Calculated properties

## NbPd4 [I4/m]
DFT (r2SCAN) results
formation energy from the elements: -0.37 eV atom⁻¹